AM05 gives a neutral scandium vacancy defect (site 2 of 2) in ordered Sc0.6Al0.4N (space group R-3m) (periodic cell with 40 atoms) (remark: doubtful) a net spin magnetisation per cell of 0.020 μB and a largest atomic spin magnetic moment of 0.002 μB. optB88-vdW gives Bi substituting for Te (next to 3 Cd and 1 Mg) in MgCdTe2 (space group P3m1) (1 in 18) (remark: doubtful: the moment doesn't fit the electron count, so bands are partly filled on this k-mesh) a net spin magnetisation per cell of 0.718 μB and a largest atomic spin magnetic moment of 0.281 μB.